| Crystal | Space group | System | Method | Remark | Result |
|---|---|---|---|---|---|
| MgSc2Au2 | P4/mbm | (100) surface, 19.1 Å film | r2SCAN | - | nearest-neighbor distance averaged over all atoms 2.802 angstrom; film thickness measured between the outermost atomic centers 17.57 angstrom; shortest interatomic distance 2.741 angstrom |
| Fe2Al3 | I4/mmm | (001) surface, 7.1 Å film | MACE-MPA-0 (machine-learned potential) | - | surface energy σ 1.11 J/m² |
| tetragonal Ge1 La1 N1 Pd1 | P4/nmm, No. 129 | (100) surface plane, 5.9 Å slab | HSE06 | - | N(E) within ~0.2 eV of E_F 0.354 states/eV per atom |
| HgIn2S4 | I41/amd | neutral S interstitial, 28-atom cell | r2SCAN | - | calculated energy separation between the highest filled and lowest empty states 0.000 eV |
| Ta6V7 | R-3m | - | r2SCAN+SOC | - | calculated E_gap 0.00 eV |
| V8N | P42/mnm | (100) surface, 12.9 Å film | HISS | - | work function φ 4.81 eV |
| tetragonal Al5 Pt1 Rh4 | P4/mmm, No. 123 | (110) surface plane, 4.2 Å slab | WC | - | work function φ 4.79 eV |
| monoclinic Ag2 Au1 F6 Ga1 | C2/m, No. 12 | - | r2SCAN+D3(BJ)-ATM | - | electron band mass 0.92 m_e |
| monoclinic ordered BaAu2Si0.5Ge0.5S2Se2 | P2, No. 3 | - | r2SCAN | - | density 6.278 g/cc; nearest-neighbor distance averaged over all atoms 2.402 angstrom; unit-cell edge length a 7.993 angstrom; b lattice parameter 6.478 angstrom; c-axis length 8.212 angstrom; β (conventional cell) 90.11 deg |
| tetragonal Ge3 Sr5 | I4/mcm, No. 140 | In_Ge center (8-fold site), 1-in-12 replacement | r2SCAN | - | N(E) within ~0.4 eV of E_F 0.568 states/eV per atom |
| orthorhombic ordered TiNiGe0.5Si0.5 | Pmc2_1, No. 26 | (010) surface plane, 14.0 Å slab | LDA | doubtful: it includes the strain energy of another functional's geometry | surface energy σ 2.80 J/m² |
| RhCu5 | R32 | (10-10) surface, 6.4 Å film | HSE12 | - | work function φ 4.34 eV |
| rhombohedral Al2 Co3 Ga2 | R-3m, No. 166 | (0001) surface plane, 6.4 Å slab | PBEsol+DMFT | - | calculated E_gap 0.00 eV |
| rutile MnO2 | - | V_O⁰ center, 24-site supercell | HSEsol | - | net spin magnetic moment per cell 0.000 μ_B; maximum local spin moment 3.079 μ_B |
| orthorhombic Al8 Co3 Cu2 | Cmmm, No. 65 | (110) surface plane, 13.1 Å slab | PBEsol | - | surface energy σ 1.56 J/m² |
| Cd2HgSe2Te | Imm2 | S substituting for Te, 1 in 5 | HSE06 | doubtful: it includes the strain energy of another functional's geometry | substitution energy E_sub -0.18 eV |
| Au3 Cu1 | - | (0001)-oriented film, ~12 Å slab cut parallel to {0001} of the hexagonal parent structure, with Zn occupying the outermost Au sites | vdW-DF-cx | - | work function φ 4.36 eV |
| rhombohedral Cr1 Rb1 Se2 | R-3m, No. 166 | - | LAK | - | maximum local spin moment 3.198 μ_B |
| orthorhombic Bi2 Ga1 Hf1 Ta2 Zr3 | Amm2, No. 38 | - | MACE-MPA-0 (machine-learned potential) | - | speed of sound (shear waves, polycrystal) 2.084 km/s; θ_D^el 250.2 K |
| orthorhombic Co1 Ge1 Te1 | Pbca, No. 61 | (001) surface plane, 11.0 Å slab | r2SCAN | - | E_vac − E_VBM 5.10 eV |
| NiAs-type AlP | P6_3/mmc, No. 194 | (10-10) surface plane, 9.3 Å slab | PBEsol | - | surface energy σ 1.20 J/m² |
| monoclinic ordered In0.5Ga0.5As0.5Sb0.5 | Cm, No. 8 | In_Sb⁰ center (next to 2 Ga and 2 In), 36-site supercell | LDA | - | calculated energy separation between the highest filled and lowest empty states 0.000 eV |
| trigonal O6 Sb1 Te1 Tl1 | P312, No. 149 | Tl_i⁰ center, 27-site supercell | r2SCAN | - | largest displacement of a host atom 0.345 angstrom |
| orthorhombic Ag2 As1 S4 Tl1 | I222, No. 23 | - | HISS | - | calculated min. direct gap 2.274 eV; harmonic mean of the directional hole effective masses 0.452 m_e |